First-principles data

Crystal & Symmetry & Case & Method & Remark & Result \\
\hline
(101) face of alpha-cristobalite SiO₂ carrying 4.9 hydroxyls per square nanometre as single silanols & - & O atom (in C6H15O6Si; bonded to 2 O) of the adsorbed product of the step O-Si(OEt)3* + O3 → O-Si(OEt)2(OCHMe-OOOH)* (earlier: Si(OEt)4 binds at O-H and loses OEt as EtOH), adsorbate coverage of 0.61 per nm² & r²SCAN on r²SCAN+rVV10 geometries & the product may have lower forms & Bader atomic charge q(O) in the electronic ground state -0.05 e \\
GaN(101̄0), clean surface & - & band of the torsion of CH3 bonded to N (mixed with the skeletal bend at Ga bonded to four N; motion of the slab's own bonds; one mode per cell) at the reacting site after the step SiMe3(NMe2) → SiMe3* + NMe2*, 1.0 nm² supercell & DFT (PBEsol) & the product may have lower forms; less sure, as it couples to atoms that were held & harmonic wavenumber 289 cm-1 \\
TaCl₅* → TaCl₄* + Cl* on H-precovered, Si-terminated TaSi₂(101̄2) (13.8 H/nm²) & - & 1.53 nm² surface supercell & optB88-vdW//rev-vdW-DF2 & the same calculation in rev-vdW-DF2 missed its lab check on clean surfaces' barriers; the surface itself rearranges; any barrier to entering the layer is left out & apparent activation energy relative to the gas-phase reactant -0.17 eV \\
elemental silicon & Fd3̄m & interstitial vanadium atom at a 90° Shockley partial dislocation, Burgers vector 1/6⟨112⟩, line along ⟨110⟩, glide plane (111), core structure: glide set, with the single-period reconstruction, one defect per 15.4 Å of line & HSE06 on r²SCAN geometries & the same calculation in r2SCAN missed its lab check; the clean core has a lower form, which was corrected for & defect–dislocation binding energy for q = +1, positive for attraction 0.22 eV; defect–dislocation binding energy for q = +2, positive for attraction 0.22 eV; defect–dislocation binding energy for q = 0, positive for attraction 0.61 eV \\
monoclinic hafnium dioxide & - & La-on-Hf substitution complexed with interstitial Cu, charge +1, spin 1/2, about C1 symmetry, nucleus: O with 1 Cu at 1.91 Å, 2 Hf at 2.14 to 2.15 Å and 1 La at 2.42 Å, 1.91 Å from the atom with the most spin & HSE06 hybrid DFT & the sign means little, as η is near 1 & CQ(¹⁷O) 4.30 MHz; η 0.93 \\
the gas-phase abstraction Ru(cod)(CO)3 + O → Ru(cyclo[CH2CH2CHCHCH2CHCHCH])(CO)3 + OH & - & cod: 1,5-cyclooctadiene & ωB97M-V//ωB97X-D3(BJ) & this method missed its lab check on activation energies; the saddle lies below the separated products & enthalpy of activation at 298 K (triplet pathway, from separated reactants) -84.3 kJ mol⁻¹ \\
amorphous In-Ga-Zn oxide (In:Ga:Zn = 2:3:1) & - & O atom (bonded to 3 In and 1 Zn; 2.72 Å from the defect) at an O vacancy (charge 0; the missing O was bonded to 1 In, 1 Ga and 2 Zn; nearest metals Ga at 1.3 Å, Zn at 1.8 Å, Zn at 1.9 Å, In at 2.4 Å and In at 3.3 Å) & LAK on r²SCAN geometries & such values missed their lab check; a learned potential made the glass; the sign means little, as η is near 1 & ¹⁷O NMR quadrupolar coupling parameter C_Q 1.76 MHz \\
initially bare α-Al2O3(0001), then modified (O replaced by 2 F: 0.7 per nm²) & - & recoil ejection of AlF from the surface, kick along the outward normal to the group AlF as a whole, which has 2 Al-O and 1 Al-F bonds to the surface and whose Al lies 1.63 Å below the highest atom, 1.37 nm² cell at 0 K, one trajectory after a recoil of 15.34 eV & r²SCAN molecular dynamics & - & outward normal displacement Δz of AlF at 6.76 fs 0.53 Å; outward normal displacement Δz of AlF at 13.87 fs 1.02 Å; outward normal displacement Δz of AlF at 23.78 fs 1.55 Å; outward normal displacement Δz of AlF at 35.99 fs 2.03 Å; outward normal displacement Δz of AlF at 52.59 fs 2.52 Å; outward normal displacement Δz of AlF at 74.12 fs 3.00 Å \\